{"compound": "Ta2N", "space_group": "P-3m1", "system": "free-standing 0.44 nm diameter [10-10] nanowire, 6 atoms per repeat, as Ta4N2", "method": "PBEsol on rescaled r²SCAN geometries", "remark": "this method missed its lab check on elements' work functions", "work function [eV]": 3.79}
{"compound": "TiSi₂(C54)(001), rearranged from the bare surface, at 11.5 adsorbed F per nm²", "system": "simulation cell with a 1.57 nm² cross-section parallel to the surface", "method": "rev-vdW-DF2//r²SCAN+rVV10", "remark": "a rebuilt layer, which a real surface needn't reach", "work function [eV]": 5.10, "work function shift with respect to the unmodified surface [eV]": 0.52}
{"compound": "ZrN(100) slab, initially bare, with S surface coverage of 2.4 atoms per square nanometre", "system": "simulation cell with a 0.84 nm² cross-section parallel to the surface", "method": "r²SCAN+rVV10", "work function [eV]": 4.77, "work function shift with respect to the unmodified surface [eV]": 2.49}
{"compound": "MoO₂ adsorbed on Mo(321)", "system": "1.11 nm² of surface per periodic cell", "method": "rev-vdW-DF2", "eΦ at an adsorbate coverage of 0.9 per nm² [eV]": 4.48, "Δq_Bader per adsorbate (mean, negative for electron gain) at 0.9 nm⁻² [e]": -1.56, "eΦ at an adsorbate coverage of 2.7 per nm² [eV]": 4.51, "Δq_Bader per adsorbate (mean, negative for electron gain) at 2.7 nm⁻² [e]": -1.57, "eΦ at an adsorbate coverage of 3.6 per nm² [eV]": 4.63, "Δq_Bader per adsorbate (mean, negative for electron gain) at 3.6 nm⁻² [e]": -1.46}
{"compound": "CoSi₂", "space_group": "Fm3̄m", "system": "suspended 1.94 nm diameter [110]-oriented nanowire, 89 atoms per unit cell, composition Co₃₀Si₅₉", "method": "PBEsol on rescaled r²SCAN geometries", "remark": "this method missed its lab check on elements' work functions", "work function [eV]": 4.71}
{"compound": "Al3Zr", "space_group": "I4/mmm", "system": "free-standing 0.47 nm diameter [100] nanowire, D023 structure, 4 atoms per repeat, as Al3Zr", "method": "RPBE on rescaled r²SCAN geometries", "remark": "this method missed its lab check on elements' work functions", "work function [eV]": 3.68}
{"compound": "NiSi", "space_group": "Pnma", "system": "free-standing 1.28 nm thick (100) film, 20 atomic layers, both faces Si-terminated and cut 0.87 Å above the next Ni layer, with 5.4 H atoms/nm² adsorbed in an ordered layer on the top face", "method": "r2SCAN meta-GGA", "remark": "this method missed its lab check on elements' work functions", "average work function of the top and bottom surfaces [eV]": 4.93}
{"compound": "NbP", "space_group": "I4₁md", "system": "freestanding 0.66 nm thick membrane with (112) surface orientation, made, 6 atomic layers thick, inequivalent surfaces, Nb-terminated top covered by an ordered oxygen overlayer at 3.4 atoms nm⁻²", "method": "r2SCAN meta-GGA", "remark": "this method missed its lab check on elements' work functions", "average work function of the top and bottom surfaces [eV]": 4.62}
{"compound": "ScAl", "space_group": "Pm3̄m", "system": "freestanding 0.72 nm thick membrane with (110) surface orientation, made, 3-layer slab", "method": "RPBE on rescaled r²SCAN geometries", "remark": "this method missed its lab check on elements' work functions", "work function [eV]": 3.81}
{"compound": "clean Ir(100) surface after uptake of 13.6 O atoms/nm²", "system": "simulation cell with a 1.18 nm² cross-section parallel to the surface", "method": "RPBE//r²SCAN+rVV10", "remark": "r2SCAN+rVV10 missed its lab check on level shifts", "work function [eV]": 7.08, "work function shift with respect to the unmodified surface [eV]": 1.68}
{"compound": "TaC", "space_group": "Fm3̄m", "system": "suspended 0.62 nm diameter [100]-oriented nanowire, 12 atoms per unit cell, composition Ta₆C₆", "method": "r2SCAN meta-GGA", "remark": "this method missed its lab check on elements' work functions", "work function [eV]": 3.30}
{"compound": "clean Au(100) surface after uptake of 11.9 F atoms/nm²", "system": "simulation cell with a 1.34 nm² cross-section parallel to the surface", "method": "RPBE//r²SCAN+rVV10", "remark": "a rebuilt layer, which a real surface needn't reach; r2SCAN+rVV10 missed its lab check on level shifts", "work function [eV]": 6.47, "work function shift with respect to the unmodified surface [eV]": 1.62}
{"compound": "clean Nb(110) surface after uptake of 26.1 F atoms/nm²", "system": "simulation cell with a 0.92 nm² cross-section parallel to the surface", "method": "RPBE//r²SCAN+rVV10", "remark": "a rebuilt layer, which a real surface needn't reach; r2SCAN+rVV10 missed its lab check on level shifts", "work function [eV]": 5.18, "work function shift with respect to the unmodified surface [eV]": 0.80}
{"compound": "Mo₃Si", "space_group": "Pm3̄n", "system": "freestanding 0.18 nm thick membrane with (100) surface orientation, made, thickness 1 atomic layer(s), Mo/Si surfaces on both sides", "method": "PBEsol on rescaled r²SCAN geometries", "remark": "this method missed its lab check on elements' work functions; partly reconstructed from the ideal cut", "work function [eV]": 4.15}
{"compound": "F adlayer on the Al-terminated NiAl(100) surface", "system": "1.0 nm² of surface per periodic cell", "method": "rev-vdW-DF2", "eΦ at an adsorbate coverage of 16.1 per nm² [eV]": 5.66, "Δq_Bader per adsorbate (mean, negative for electron gain) at 16.1 nm⁻² [e]": -0.91}
{"compound": "W(110) with 21.2 F atoms per nm² coadsorbed with a pre-existing (2×1) half monolayer of O in three-fold hollow sites", "system": "simulation cell with a 1.13 nm² cross-section parallel to the surface", "method": "rev-vdW-DF2//r²SCAN+rVV10", "remark": "a rebuilt layer, which a real surface needn't reach; r2SCAN+rVV10 missed its lab check on level shifts", "work function [eV]": 6.56, "work function shift with respect to the unmodified surface [eV]": 1.29}
{"compound": "Os₂Al₃", "space_group": "I4/mmm", "system": "freestanding 1.32 nm thick membrane with (110) surface orientation, made, 6-layer slab", "method": "r2SCAN meta-GGA", "remark": "this method missed its lab check on elements' work functions", "work function [eV]": 4.87}
{"compound": "Al₃Ir", "space_group": "P6₃/mmc", "system": "suspended 1.6 nm diameter [21̄1̄0]-oriented nanowire, 56 atoms per unit cell, composition Al₄₂Ir₁₄", "method": "RPBE on rescaled r²SCAN geometries", "remark": "this method missed its lab check on elements' work functions; partly reconstructed from the ideal cut", "work function [eV]": 4.01}
{"compound": "OsAl", "space_group": "Pm3̄m", "system": "freestanding 0.43 nm thick membrane with (111) surface orientation, made, atomic layers: 5, termination: Al on both faces", "method": "PBEsol on rescaled r²SCAN geometries", "remark": "this method missed its lab check on elements' work functions", "work function [eV]": 4.78}
{"compound": "an adlayer of tmeda on Al-terminated Ni2Al3(10-11)", "system": "1.93 nm² cell, tmeda: tetramethylethylenediamine", "method": "rev-vdW-DF2", "eΦ at an adsorbate coverage of 0.5 per nm² [eV]": 2.91, "Δq_Bader per adsorbate (mean, negative for electron gain) at 0.5 nm⁻² [e]": -0.30, "eΦ at an adsorbate coverage of 1.0 per nm² [eV]": 2.27, "Δq_Bader per adsorbate (mean, negative for electron gain) at 1.0 nm⁻² [e]": -0.35, "eΦ at an adsorbate coverage of 1.6 per nm² [eV]": 1.84, "Δq_Bader per adsorbate (mean, negative for electron gain) at 1.6 nm⁻² [e]": -0.38}
{"compound": "clean Rh(111) surface after uptake of 8.0 O atoms/nm²", "system": "simulation cell with a 0.75 nm² cross-section parallel to the surface", "method": "r²SCAN+rVV10", "remark": "r2SCAN+rVV10's magnetism here may be an artefact; this method missed its lab check on level shifts", "work function [eV]": 6.29, "work function shift with respect to the unmodified surface [eV]": 1.04}
{"compound": "WSi₂", "space_group": "I4/mmm", "system": "freestanding 1.14 nm thick membrane with (110) surface orientation, made, 5 atomic planes, ordered array of 5.6 N adatoms per nm² on the upper surface", "method": "r2SCAN meta-GGA", "remark": "this method missed its lab check on elements' work functions", "average work function of the top and bottom surfaces [eV]": 4.80}
{"compound": "Pt₂Al₃", "space_group": "P3̄m1", "system": "suspended 0.75 nm diameter [101̄0]-oriented nanowire, 20 atoms per unit cell, composition Al₁₂Pt₈", "method": "r2SCAN meta-GGA", "remark": "this method missed its lab check on elements' work functions; partly reconstructed from the ideal cut; a lower structure may have been missed; counted from a Fermi level inside its gap", "work function [eV]": 4.39}
{"compound": "HfN", "space_group": "Fm-3m", "system": "free-standing 0.65 nm thick (111) film, 5 atomic layers, both faces Hf-terminated", "method": "RPBE on rescaled r²SCAN geometries", "remark": "this method missed its lab check on elements' work functions", "work function [eV]": 4.32}